Calculated properties

Within rev-vdW-DF2, BaSn2 (P-3m1) is found to have a min. optical phonon freq. at Γ (imag. as negative) of 89.46 cm-1. Cd₃Zn₃S₂Se₄ (Cm) was studied in PBEsol+U, where its electron band mass equals 0.10 m₀. Within evGW0@r2SCAN, AgCdAsS₄ (I4̄) is found to have a calculated lowest direct band-gap energy E_dir of 2.853 eV. GaAl3P3Sb (Cm) (at 2 GPa) was studied in r2SCAN, where its calculated band gap Eg equals 0.71 eV. InGa₃Te₃S (P3m1) (-2% equibiaxial strain in (0001)) was studied in HSE06+D3, where its calculated lowest direct band-gap energy E_dir equals 1.701 eV, its ΔE vs. the undeformed cell equals 7.551 meV/atom and its ⟨σ∥⟩ (tension positive) equals -2.162 GPa. Within PET-MAD-S 1.6 (machine-learned potential), MgCd₂WN₄ (magnesium cadmium tungsten nitride) (I4̄2m) is found to have a C44 of 59.00 GPa, a νH of 0.325, an aggregate compressional wave velocity VP of 5.124 km s⁻¹, a speed of sound (shear waves, polycrystal) of 2.608 km s⁻¹ and a Debye temperature from elastic constants of 356.8 K. Within PET-OMat-S (machine-learned potential), the Sc-Pd-Zn compound Sc₃Pd₂Zn (P4/mmm) is found to have a cell volume per atom of 18.4 Å^3/atom. the V-Cr-Fe compound V₄CrFe₃ (C2) was studied in MACE-MPA-0 (machine-learned potential), where its Debye temperature from elastic constants equals 464.2 K.